tetragonal MnH2 (P4_12_12, no. 92) by r2SCAN → maximum altermagnetic spin splitting 0.08 eV, average altermagnetic (AM) splitting of opposite-spin bands 0.008 eV, energy by which the lowest altermagnetic ordering is favored over its best non-AM competitor 29.7 meV per magnetic atom
tetragonal ZnSO4 (I-4, no. 82), gap: HSE06, wavelength: 589, thickness: 500 by r2SCAN with independent particles and HSE06's gap, at 589 nm → index of refraction at λ = 589 nm (if hν is below the direct bandgap) 1.55, optical birefringence at λ = 589 nm (provided ħω is below the direct bandgap) 0.009
triclinic BeGeF4 (P-1, no. 2) by r2SCAN+rVV10 → net magnetic moment μ 0.00 μB/atom
hexagonal Be3CoMn2 (P6_3/mmc, no. 194) by r2SCAN → theoretical density 5.50 g/cm3, cohesive energy per atom 3.98 eV atom⁻¹, density of states at the Fermi level 0.28 per eV per atom
double perovskite NbScBa2O6 by r2SCAN → electron effective mass in the lightest direction 0.74 m_e, electron effective mass in the heaviest direction 0.74 m_e, DOS effective mass of electrons mde 3.08 m_e, splitting between the lowest and next conduction bands at the conduction band minimum 0.00 eV, minimum energy separation to the next conduction band for states near the CBM 0.00 eV, mh* along the lightest direction 2.08 m_e
hexagonal AuNdSb (P6_3/mmc, no. 194) by PBE (remark: 4f moments left out) → net magnetic moment μ 0.00 μB/atom
Cs2FeO3 (C2/c) by r2SCAN → calculated energy band gap 0.99 eV
cubic Sm3CSb (Pm-3m, no. 221) by r2SCAN (remark: 4f moments left out) → net magnetic moment μ 0.00 μB/atom